Calculated properties

With HISS, we obtain for MgCd3Ge2O8 [R-3m] a computed E$_g$^dir of 3.789 eV.
With PET-OMat-S (machine-learned potential), we obtain for monoclinic ordered In$_{0.75}$Al$_{0.25}$Sb$_{0.625}$As$_{0.375}$ [Cm] a Debye temperature (elastic) of 221.5 K.
With AM05, we obtain for tetragonal ordered K$_{0.5}$Rb$_{0.5}$LiS [P4mm] a V/N of 22.7 Å³/atom.
With r2SCAN, we obtain for cubic Sr$_3$PCl$_3$ [Pm$\bar{3}$m] an a of 6.027 angstrom, a crystallographic density D$_x$ of 3.035 g cm⁻³ and an avg. NN distance r$_{NN}$ of 3.014 angstrom.
Calculations on tetragonal PtAgMo [I4mm] (on the lattice of MoRhPt) with r2SCAN yield an avg. NN distance r$_{NN}$ of 2.690 angstrom and an avg. NN distance at the Ag site (12 neighbors) of 2.785 angstrom.
With HSE06, we obtain for rhombohedral Zr$_2$Mg$_3$ [R$\bar{3}$m] (+2% biaxial strain in the (0001) plane) a computed E$_{gap}$ of 0.00 eV.
With EAM (force field), we obtain for tetragonal AuTa$_2$ [P4/nmm] (remark: doubtful: it relaxed to a cell whose proportions differ from the given one's by over 8%) a V/N of 18.2 Å³/atom.
With PBEsol, we obtain for Al2AsSb [Pmm2] a computed E$_{gap}$ of 0.51 eV.
Calculations on monoclinic TaLu$_2$LiO$_6$ [P2$_1$/c] (on the lattice of LiLa2TaO6) with HSE06 yield a computed E$_g$^dir of 5.568 eV.
Calculations on Mg2GeZnO4 [Pmm2] with optB88-vdW yield a computed E$_{gap}$ of 1.37 eV.
With PBEsol, we obtain for monoclinic Ti$_2$HfScN$_4$ [P2/m] (remark: without LO-TO splitting) a highest-frequency Γ mode without LO–TO splitting of 609 cm^-1.
With HSE06, we obtain for rhombohedral GaZnNiSr [R3m] (on the lattice of SrAgZnGa) an electronic density of states near the Fermi level (within about 0.2 eV) of 0.533 states/eV per atom and a Fermi-surface average of v$_F$ of 5.328 10⁵ m/s.
With HSE12, we obtain for orthorhombic PbGa$_2$MgN$_4$ [Pmm2] a computed E$_g$^dir of 1.396 eV.
With HSEsol+SOC, we obtain for CrB-type niobium monoboride a computed E$_{gap}$ of 0.00 eV. In the lab, NbB (Cmcm) shows a band gap of 0 eV (B_f, a metal, no gap).
With r2SCAN+SOC, we obtain for orthorhombic AlInMg [Imma] (remark: doubtful) an electronic density of states near the Fermi level (within about 0.2 eV) of 0.374 states/eV per atom.
Calculations on orthorhombic Ag$_2$PtPd [F222] with vdW-DF3-opt1 yield an electronic density of states near the Fermi level (within about 0.4 eV) of 0.776 states/eV per atom and a mixing energy relative to PdAg and PtAg in the I41/amd structure of 0.781 meV/atom.